Cs2ZnF4 in I4/mmm; r2SCAN; calculated E<sub>gap</sub> 5.41 eV
Sr<sub>3</sub>Ge<sub>2</sub>O<sub>3</sub>Te<sub>3</sub> in R3m, #160; HSE06; calculated E<sub>gap</sub> 1.81 eV
KTbCr<sub>2</sub>O<sub>8</sub> in P2<sub>1</sub>2<sub>1</sub>2<sub>1</sub>, #19; HSE06 (remark: 4f levels left out); calculated E<sub>gap</sub> 4.13 eV
Tl2SrTe2 in P-3m1; r2SCAN; calculated E<sub>gap</sub> 1.26 eV